[the study of adsorption in HSE06 (starting from r2SCAN's structures)] stannite Cu2ZnSiTe4 [I-42m], (102) surface, slab: large (remark: at this coverage): ΔE_H* (HSE06) = -0.59 eV
[the study of adsorption in HSE06 (starting from r2SCAN's structures)] one-dimensional long-period superstructure Cu3Pd [P4/mmm, #123], (117) surface plane: ΔE_H* (HSE06) = -0.49 eV, CO adsorption energy (HSE06) = -1.278 eV, ΔE_ads(H) − ΔE_ads(CO) (HSE06) = 0.79 eV
[the study of adsorption in HSE06 (starting from r2SCAN's structures)] CoNbB2 [Pnma, #62], (210) surface plane: ΔE_H* (HSE06) = -1.00 eV, ΔE_N* (HSE06) = -1.46 eV, ΔΔE_ads(H − N) from HSE06 hybrid DFT = 0.46 eV
[the study of adsorption in HSE06 (starting from r2SCAN's structures)] La2CSe [R-3m, #166], (10-14) surface plane, slab: large (remark: at this coverage): ΔE_H* (HSE06) = -1.11 eV
[the study of adsorption in HSE06 (starting from r2SCAN's structures)] cubic InN, (110) surface plane (remark: at this coverage): ΔE_H* (HSE06) = -1.06 eV
[the study of adsorption in HSE06 (starting from r2SCAN's structures)] CuAu-I ordered InGaAs2 [P-4m2], (112) surface: ΔE_H* (HSE06) = 0.60 eV
[the study of adsorption in HSE06 (starting from r2SCAN's structures)] Zr4C3 [C2/m, #12], (101) surface plane: ΔE_H* (HSE06) = -0.89 eV, ΔE_N* (HSE06) = -3.43 eV, ΔΔE_ads(H − N) from HSE06 hybrid DFT = 2.538 eV
[the study of adsorption in HSE06 (starting from r2SCAN's structures)] Sn3Ni4La2Ge [P-4m2, #115], (112) surface plane: ΔE_H* (HSE06) = -0.49 eV, CO adsorption energy (HSE06) = -1.682 eV, ΔE_ads(H) − ΔE_ads(CO) (HSE06) = 1.19 eV
[the study of adsorption in HSE06 (starting from r2SCAN's structures)] Ca4Sb2S [I-42d, #122], (100) surface plane (remark: at this coverage): ΔE_H* (HSE06) = 0.48 eV
[the study of adsorption in HSE06 (starting from r2SCAN+rVV10's structures)] Cu2GeTe3 [Imm2], (101) surface (remark: on one of two sides that nearly tie): ΔE_H* (HSE06) = -0.295 eV
[the study of adsorption in HSE06 (starting from r2SCAN's structures)] TiV2 [I4/mmm], (001) surface (remark: on one of two sides that nearly tie): ΔE_H* (HSE06) = -0.90 eV, ΔE_ads(H) − ΔE_ads(OH) (HSE06) = 0.92 eV
[the study of adsorption in HSE06 (starting from r2SCAN's structures)] Sn3Zr5S [P63/mcm, #193], (11-22) surface plane: ΔE_H* (HSE06) = -1.22 eV